Computed values

[HISS] In2CuMnS4 (I-42m): largest atomic spin magnetic moment = 4.462 Bohr magnetons
[DFT (LDA)] CaMn6As4 (P-6m2) (remark: not the ground state; doubtful: the result may owe much to the strain of another method's geometry): largest atomic spin magnetic moment = 3.289 Bohr magnetons
[SOGGA] FeTa2O6 (C2/m), (010) surface plane, 7.5 Å thick film: largest atomic spin magnetic moment = 3.601 Bohr magnetons
[DFT (PBEsol)] Mg2FeTaO6 (R3) (remark: not the ground state): largest atomic spin magnetic moment = 3.815 Bohr magnetons
[DFT (PBEsol)] TaMn4Zn (F-43m) (remark: doubtful): largest atomic spin magnetic moment = 0.310 Bohr magnetons
[DFT (r2SCAN)] MgMnTeSe (Pmm2): largest atomic spin magnetic moment = 4.334 Bohr magnetons, mixing energy relative to MgMnTe2 and MgMnSe2 in the P-4m2 structure = 16.69 meV atom⁻¹
[hybrid DFT (HSE06)] Cr5NiS8 (P-1), (100) surface plane, 10.1 Å thick film (remark: not the ground state): largest atomic spin magnetic moment = 2.943 Bohr magnetons
[DFT (LDA)] Ba3Rh2BiO9 (P-3m1): largest atomic spin magnetic moment = 0.000 Bohr magnetons
[DFT (r2SCAN)] MnFe3Co (Imm2) (remark: doubtful: the result may owe much to the strain of another method's geometry): largest atomic spin magnetic moment = 3.002 Bohr magnetons
[hybrid DFT (HSE06)] Ca4N2ClI (R-3m), C substituting for N, 1 in 8 (remark: doubtful: differences from other cells or methods may come from unequal k-meshes, smearings or other settings): largest atomic spin magnetic moment = 0.382 Bohr magnetons
[DFT (r2SCAN)] beta-HgS (F-43m), Ni substituting for Hg, 1 in 16: largest atomic spin magnetic moment = 1.311 Bohr magnetons
[hybrid DFT (HSE06)] IrCo3Ni2 (P3m1), (11-20) surface plane, 3.8 Å thick film (remark: doubtful: the run may have ended in a false, metastable or unconverged electronic or spin state): largest atomic spin magnetic moment = 2.270 Bohr magnetons